Calculated properties

Formula; Space group; Functional; Result; lab value
rhombohedral KAl3(SO4)2(OH)6; R-3m, No. 166; r2SCAN0; "lattice constant a 6.952 Å; lattice constant c 17.198 Å"; a = 6.97, c = 17.39 Å (alunite)
L12 scandium trialuminide; -; vdW-DF3-opt2; lattice constant a 4.086 Å; a = 4.1 Å (Cu3Au type)